Simulation summary

* Hf4N3 (C2/m): SG4 N(E) within ~0.2 eV of EF 0.332 states/eV per atom
* Ni10HgAu (C2/m), applied [010]–[100] shear of +2.25%: HSE12s computed band-gap energy 0.00 eV
* CuZn2AlTe4 (Aem2): SevenNet-0 (machine-learned potential) arithmetic mean of the Voigt and Reuss shear moduli 16.47 GPa, modulus of elasticity (Hill average) 44.26 GPa, highest Gamma-point phonon wavenumber of the calculated cell 305.7 cm^-1, configurational energy (I-42m ordering taken as zero) 9.738 meV atom⁻¹, Voigt-Reuss-Hill Poisson ratio ν_VRH 0.343, isotropic aggregate VP 3.617 km s⁻¹
* Cs2ScI5 (P4/mmm): LAK average volume per atom 50.9 Å³/atom